Computed values

bare Cu(111) versus amorphous SiO2 with 4.1 Si-CH3 per nm², initial uptake of (cyclopentadienyl)tris(dimethylamido)hafnium with no inhibitor, precursor at 10 Pa by transition-state theory on r2SCAN+rVV10 (no better than guessing on published processes) (remark: this method missed its lab check on sticking probabilities; first steps on ideal surfaces, not a film's selectivity; one patch of a glass that a learned potential made; the limits are for a further step that takes 1 s or no time; the slab may have a lower form; this approach missed its lab check on selectivity; uptake on Cu(111) may be too high) → lower limit of log10 of the uptake rate on Cu(111) over that on methylated SiO2 (150 °C) 12.7, lower limit of log10 of the uptake rate on Cu(111) over that on methylated SiO2 (250 °C) 11.4, lower limit of log10 of the uptake rate on Cu(111) over that on methylated SiO2 (350 °C) 10.0, upper limit of log10 of the uptake rate on Cu(111) over that on methylated SiO2 (150 °C) 16.8, upper limit of log10 of the uptake rate on Cu(111) over that on methylated SiO2 (250 °C) 17.2, upper limit of log10 of the uptake rate on Cu(111) over that on methylated SiO2 (350 °C) 17.0